DFT results

Task: estimate the DFT-HSE06 result for Ca on Y's site next to Zr on Y's site in cubic Y2O3 (Ia-3) (charge +1, spin 1/2, on the Y site with 6 O at a mean 2.28 Å and the Y site with 6 O at a mean 2.28 Å, about C1 symmetry, nucleus: Y with 6 O at 2.17 to 2.54 Å, 2.54 Å from the atom with the most spin) (remark: the isotropic part lacks core polarization).
Answer: ⁸⁹Y Fermi contact coupling a_iso 8.65 MHz and ⁸⁹Y dipolar hyperfine coupling constant T (A∥ = A_iso + 2T) -2.03 MHz